{"formula": "hydroxylated SiO2(101) in the α-cristobalite phase with 4.9 single (Q³) silanol sites per nm²", "case": "reaction O-[C3H9Si]* + Ru(EtCp)2 → O-Ru(EtCp)* + [C3H9Si]EtCp (Ru(EtCp)2 = bis(ethylcyclopentadienyl)ruthenium) at a full inhibitor layer of (dimethylamino)trimethylsilane (bound by SiMe3(NMe2) + H* → SiC3H9* + C2H7N; 2.5 per nm²), 1.63 nm² cell, gas at 10 Pa", "xc": "transition-state theory on HSE06-D3(BJ)//r2SCAN+rVV10", "remark": "not checked against measurements; from a constrained structure, not a true saddle; the final products' energy is unknown; with estimated vibrations", "common logarithm of the net per-site reaction rate in s⁻¹ at 150 °C, competition from other reactions ignored": -60.6, "common logarithm of the net per-site reaction rate in s⁻¹ at 250 °C, competition from other reactions ignored": -49.6, "common logarithm of the net per-site reaction rate in s⁻¹ at 350 °C, competition from other reactions ignored": -42.2}
{"formula": "amorphous HfO2 with 6.7 OH per 100 Å² of surface", "case": "reaction O-H* + HfCl4 → O-HfCl3* + HCl at a full inhibitor layer of benzenethiol (bound by PhSH + OH* → C6H5S* + H2O; 4.2 per nm²), 1.19 nm² cell, gas at 10 Pa", "xc": "transition-state theory on HSE06-D3(BJ)//r2SCAN+rVV10", "remark": "not checked against measurements; from a constrained structure, not a true saddle; one patch of a glass that a learned potential made; other bonds change too; with estimated vibrations", "common logarithm of the net per-site reaction rate in s⁻¹ at 150 °C, competition from other reactions ignored": -15.1, "common logarithm of the net per-site reaction rate in s⁻¹ at 250 °C, competition from other reactions ignored": -12.4, "common logarithm of the net per-site reaction rate in s⁻¹ at 350 °C, competition from other reactions ignored": -10.6}
{"formula": "hydroxylated m-ZrO2(-111) slab carrying 4.5 bridging OH per nm²", "case": "reaction SiMe2(NMe2)2 → SiMe2(NMe2)* + NMe2* (SiMe2(NMe2)2 = bis(dimethylamino)dimethylsilane), 1.33 nm² cell, gas at 10 Pa", "xc": "transition-state theory on optB88-vdW//r2SCAN+rVV10", "remark": "r2SCAN+rVV10 missed its lab check on sticking probabilities; a lower path may exist; includes a rearrangement of the surface; the product can fall back, so it assumes a further step that takes 1 s; with estimated vibrations", "common logarithm of the net per-site reaction rate in s⁻¹ at 150 °C, competition from other reactions ignored": -6.9, "common logarithm of the net per-site reaction rate in s⁻¹ at 250 °C, competition from other reactions ignored": -5.9, "common logarithm of the net per-site reaction rate in s⁻¹ at 350 °C, competition from other reactions ignored": -6.9, "common logarithm of the net per-site reaction rate in s⁻¹ at 450 °C, competition from other reactions ignored": -8.2}
{"formula": "pristine TiN(100)", "case": "reaction APTES → C9H22NO3Si* + H* (by N-H scission, with the H going to the surface's N; APTES = (3-aminopropyl)triethoxysilane), 1.16 nm² cell, gas at 10 Pa", "xc": "transition-state theory on optB88-vdW//r2SCAN+rVV10", "remark": "r2SCAN+rVV10 missed its lab check on sticking probabilities; crowded by its periodic images; the product can fall back, so it assumes a further step that takes 1 s; the product is barely a minimum; with estimated vibrations", "common logarithm of the net per-site reaction rate in s⁻¹ at 150 °C, competition from other reactions ignored": -14.0, "common logarithm of the net per-site reaction rate in s⁻¹ at 250 °C, competition from other reactions ignored": -10.9, "common logarithm of the net per-site reaction rate in s⁻¹ at 350 °C, competition from other reactions ignored": -8.7, "common logarithm of the net per-site reaction rate in s⁻¹ at 450 °C, competition from other reactions ignored": -7.3}
{"formula": "a-Si3N4 slab terminated by NH2 (4.3 nm⁻²) and NH (4.3 nm⁻²)", "case": "reaction Ru(chd)(CO)3 → Ru(chd)(CO)2* + CO (Ru(chd)(CO)3 = tricarbonyl(1,3-cyclohexadiene)ruthenium) at a full inhibitor layer of butanal (bound by butanal → C4H8O*; 0.9 per nm²), 1.16 nm² cell, gas at 10 Pa", "xc": "transition-state theory on optB88-vdW//r2SCAN+rVV10", "remark": "not checked against measurements; an unconfirmed saddle; its edge-sharing tetrahedra may be unusually reactive; one patch of a glass that a learned potential made; the slab has a lower form; with estimated vibrations", "common logarithm of the net per-site reaction rate in s⁻¹ at 150 °C, competition from other reactions ignored": -7.9, "common logarithm of the net per-site reaction rate in s⁻¹ at 250 °C, competition from other reactions ignored": -6.6, "common logarithm of the net per-site reaction rate in s⁻¹ at 350 °C, competition from other reactions ignored": -5.7}
{"formula": "bare W(110)", "case": "reaction Hf(NMe2)4 → C8H23HfN4* + H* (by C-H scission; Hf(NMe2)4 = tetrakis(dimethylamido)hafnium) at a full inhibitor layer of C6H6 (bound by C6H6 → C6H5* + ½ H2; 2.7 per nm²), less one molecule per cell,, 1.48 nm² cell, gas at 10 Pa", "xc": "transition-state theory on rev-vdW-DF2//r2SCAN+rVV10", "remark": "not checked against measurements; assumes that the H is carried off; with estimated vibrations", "common logarithm of the net per-site reaction rate in s⁻¹ at 150 °C, competition from other reactions ignored": -0.8, "common logarithm of the net per-site reaction rate in s⁻¹ at 250 °C, competition from other reactions ignored": -1.9, "common logarithm of the net per-site reaction rate in s⁻¹ at 350 °C, competition from other reactions ignored": -2.7}
{"formula": "clean Ru(0001) surface", "case": "reaction [C6H15O3Si]* + Ru(EtCp)2 → EtCp* + [C6H15O3Si]Ru(EtCp)* (Ru(EtCp)2 = bis(ethylcyclopentadienyl)ruthenium) at a full inhibitor layer of trimethoxy(propyl)silane (bound by Si(nPr)(OMe)3 → SiC6H15O3* + ½ H2; 1.9 per nm²), 1.57 nm² cell, gas at 10 Pa", "xc": "transition-state theory on r2SCAN+rVV10", "remark": "not checked against measurements; a higher saddle may lie on the way; the product can fall back, so it assumes a further step that takes 1 s; with estimated vibrations", "common logarithm of the net per-site reaction rate in s⁻¹ at 150 °C, competition from other reactions ignored": -36.6, "common logarithm of the net per-site reaction rate in s⁻¹ at 250 °C, competition from other reactions ignored": -32.5, "common logarithm of the net per-site reaction rate in s⁻¹ at 350 °C, competition from other reactions ignored": -29.6}
{"formula": "Si(100)-(2×1), with one H on each dimer atom", "case": "reaction MoO2Br2 → MoOBr2(H)* + O* (in which its Mo-O bond parts, with what it took from the surface in brackets), 1.18 nm² cell, gas at 10 Pa", "xc": "transition-state theory on rev-vdW-DF2//r2SCAN+rVV10", "remark": "this method missed its lab check on sticking probabilities", "common logarithm of the net per-site reaction rate in s⁻¹ at 150 °C, competition from other reactions ignored": -6.9, "common logarithm of the net per-site reaction rate in s⁻¹ at 250 °C, competition from other reactions ignored": -5.8, "common logarithm of the net per-site reaction rate in s⁻¹ at 350 °C, competition from other reactions ignored": -5.3, "common logarithm of the net per-site reaction rate in s⁻¹ at 450 °C, competition from other reactions ignored": -6.0}
{"formula": "amorphous TiO2 with 4.1 OH per 100 Å² of surface", "case": "reaction [C4H9S]* + Ti(NMe2)4 → NMe2* + [C4H9S]Ti(NMe2)3 (Ti(NMe2)4 = tetrakis(dimethylamido)titanium) at a full inhibitor layer of butanethiol (bound by BuSH + OH* → C4H9S* + H2O; 2.7 per nm²), 1.46 nm² cell, gas at 10 Pa", "xc": "transition-state theory on HSE06-D3(BJ)//r2SCAN+rVV10", "remark": "not checked against measurements; in the adsorbed product the ligand only bridges to the surface; no saddle was found; one patch of a glass that a learned potential made; the products lie above the transition state; with estimated vibrations", "common logarithm of the net per-site reaction rate in s⁻¹ at 150 °C, competition from other reactions ignored": -0.7, "common logarithm of the net per-site reaction rate in s⁻¹ at 250 °C, competition from other reactions ignored": 0.1, "common logarithm of the net per-site reaction rate in s⁻¹ at 350 °C, competition from other reactions ignored": 0.6}
{"formula": "clean Mo(110) surface", "case": "reaction Hf(MeCp)2Me(OMe) → Hf(MeCp)2Me* + OMe* (Hf(MeCp)2Me(OMe) = methoxo(methyl)bis(methylcyclopentadienyl)hafnium), 1.12 nm² cell, gas at 10 Pa", "xc": "transition-state theory on optB88-vdW//r2SCAN+rVV10", "remark": "r2SCAN+rVV10 missed its lab check on sticking probabilities; a higher saddle may lie on the way; crowded by its periodic images; other bonds change too; the adsorbed molecule has a nearly broken bond; the product can fall back, so it assumes a further step that takes 1 s", "common logarithm of the net per-site reaction rate in s⁻¹ at 150 °C, competition from other reactions ignored": 2.8, "common logarithm of the net per-site reaction rate in s⁻¹ at 250 °C, competition from other reactions ignored": 2.5, "common logarithm of the net per-site reaction rate in s⁻¹ at 350 °C, competition from other reactions ignored": 2.3, "common logarithm of the net per-site reaction rate in s⁻¹ at 450 °C, competition from other reactions ignored": 1.9}
{"formula": "bare C54-phase TiSi2(001)", "case": "reaction HfCl4 → HfCl3* + Cl* at a full inhibitor layer of bis(dimethylamino)dimethylsilane (bound by SiMe2(NMe2)2 → SiC4H12N* + C2H6N*; 1.3 per nm²), less one molecule per cell,, 1.57 nm² cell, gas at 10 Pa", "xc": "transition-state theory on optB88-vdW//r2SCAN+rVV10", "remark": "not checked against measurements; its electronic state is in doubt; no saddle was found; the product can fall back, so it assumes a further step that takes 1 s; the products lie above the transition state; the slab has a lower form; with estimated vibrations", "common logarithm of the net per-site reaction rate in s⁻¹ at 150 °C, competition from other reactions ignored": -2.1, "common logarithm of the net per-site reaction rate in s⁻¹ at 250 °C, competition from other reactions ignored": -1.7, "common logarithm of the net per-site reaction rate in s⁻¹ at 350 °C, competition from other reactions ignored": -1.4}
{"formula": "amorphous Al2O3 with 7.2 OH per nm², carrying the product of O-H* + WF6 → O-WF5* + HF", "case": "reaction WF5* + H2 → WHF4* + HF, 1.11 nm² cell, gas at 10 Pa", "xc": "transition-state theory on rev-vdW-DF2//r2SCAN+rVV10", "remark": "not checked against measurements; one patch of a glass that a learned potential made; the precursor's own reaction is doubtful; the slab has a lower form", "common logarithm of the net per-site reaction rate in s⁻¹ at 150 °C, competition from other reactions ignored": -17.4, "common logarithm of the net per-site reaction rate in s⁻¹ at 250 °C, competition from other reactions ignored": -13.7, "common logarithm of the net per-site reaction rate in s⁻¹ at 350 °C, competition from other reactions ignored": -11.1, "common logarithm of the net per-site reaction rate in s⁻¹ at 450 °C, competition from other reactions ignored": -9.3}
{"formula": "bare Cu(111)", "case": "reaction Hf(NMe2)4 → C8H23HfN4* + H* (by C-H scission; Hf(NMe2)4 = tetrakis(dimethylamido)hafnium) at a full inhibitor layer of acetylacetone (enol) (bound by Hacac → C5H7O2* + ½ H2; 2.7 per nm²), less one molecule per cell,, 1.48 nm² cell, gas at 10 Pa", "xc": "transition-state theory on rev-vdW-DF2//r2SCAN+rVV10", "remark": "not checked against measurements; assumes that the H is carried off; no path to this product was searched; the inhibitors move aside, over an unknown barrier; with estimated vibrations", "common logarithm of the net per-site reaction rate in s⁻¹ at 150 °C, competition from other reactions ignored": -7.5, "common logarithm of the net per-site reaction rate in s⁻¹ at 250 °C, competition from other reactions ignored": -7.1, "common logarithm of the net per-site reaction rate in s⁻¹ at 350 °C, competition from other reactions ignored": -6.8}
{"formula": "a-Si2N2O with mixed termination (1.7 NH2 + 3.4 OH + 3.4 NH per nm²)", "case": "reaction N-H* + BCl3 → N-BCl2* + HCl, 1.18 nm² cell, gas at 10 Pa", "xc": "transition-state theory on optB88-vdW//r2SCAN+rVV10", "remark": "r2SCAN+rVV10 missed its lab check on sticking probabilities; includes a surface proton's move; its edge-sharing tetrahedra may be unusually reactive; one patch of a glass that a learned potential made; the adsorbed by-product has given its proton to another atom; the slab has a lower form; with estimated vibrations", "common logarithm of the net per-site reaction rate in s⁻¹ at 150 °C, competition from other reactions ignored": 4.2, "common logarithm of the net per-site reaction rate in s⁻¹ at 250 °C, competition from other reactions ignored": 4.3, "common logarithm of the net per-site reaction rate in s⁻¹ at 350 °C, competition from other reactions ignored": 4.3, "common logarithm of the net per-site reaction rate in s⁻¹ at 450 °C, competition from other reactions ignored": 4.2}
{"formula": "Cu2O(100) with bridging OH at an areal density of 5.6/nm², standing in for copper's native oxide", "case": "reaction MoO2Br2 → MoO2Br* + Br* (with one of the surface's OH pulled off it and onto the Mo), 1.43 nm² cell, gas at 10 Pa", "xc": "transition-state theory on HSE06-D3(BJ)//r2SCAN+rVV10", "remark": "r2SCAN+rVV10 missed its lab check on sticking probabilities; an electron probably moves on adsorption; the product can fall back, so it assumes a further step that takes 1 s", "common logarithm of the net per-site reaction rate in s⁻¹ at 150 °C, competition from other reactions ignored": 4.2, "common logarithm of the net per-site reaction rate in s⁻¹ at 250 °C, competition from other reactions ignored": 4.1, "common logarithm of the net per-site reaction rate in s⁻¹ at 350 °C, competition from other reactions ignored": 3.1, "common logarithm of the net per-site reaction rate in s⁻¹ at 450 °C, competition from other reactions ignored": 0.9}
{"formula": "amorphous Ta2O5 with 4.7 OH per 100 Å² of surface", "case": "reaction C3H9Si* + H2 → C3H10Si + H* at a full inhibitor layer of (dimethylamino)trimethylsilane (bound by SiMe3(NMe2) + H* → SiC3H9* + C2H7N; 3.9 per nm²), 1.27 nm² cell, gas at 10 Pa", "xc": "transition-state theory on rev-vdW-DF2//r2SCAN+rVV10", "remark": "r2SCAN+rVV10 missed its lab check on layers' densities and losses; one patch of a glass that a learned potential made; the loss may only thin the layer; the slab has a lower form; with estimated vibrations", "common logarithm of the net per-site reaction rate in s⁻¹ at 150 °C, competition from other reactions ignored": -25.0, "common logarithm of the net per-site reaction rate in s⁻¹ at 250 °C, competition from other reactions ignored": -19.7, "common logarithm of the net per-site reaction rate in s⁻¹ at 350 °C, competition from other reactions ignored": -16.2, "common logarithm of the net per-site reaction rate in s⁻¹ at 450 °C, competition from other reactions ignored": -13.6}
{"formula": "clean Pt(111) surface", "case": "reaction Hf(NMe2)4 → C8H23HfN4* + H* (by C-H scission; Hf(NMe2)4 = tetrakis(dimethylamido)hafnium) at a full inhibitor layer of trimethoxy(propyl)silane (bound by Si(nPr)(OMe)3 → SiC6H15O3* + ½ H2; 1.8 per nm²), 1.67 nm² cell, gas at 10 Pa", "xc": "transition-state theory on rev-vdW-DF2//r2SCAN+rVV10", "remark": "not checked against measurements; assumes that the H is carried off; with estimated vibrations", "common logarithm of the net per-site reaction rate in s⁻¹ at 150 °C, competition from other reactions ignored": -5.6, "common logarithm of the net per-site reaction rate in s⁻¹ at 250 °C, competition from other reactions ignored": -5.7, "common logarithm of the net per-site reaction rate in s⁻¹ at 350 °C, competition from other reactions ignored": -5.7}